Formula, Space group, Method, "Relative change in magnetic moment per unit volumetric strain, (dM/M)/(dV/V)", K [GPa]
Ge₂Hf₃Mn₃Si, No. 189, DFT-r2SCAN, 1.03, 135
Al₂Ti₃W, No. 123, DFT-r2SCAN, 4.89, 140
Ni6GaSn, P4/mmm, DFT-r2SCAN, 1.64, 192
Ga₃Mg₂Mn, No. 63, DFT-r2SCAN, 1.20, 62.4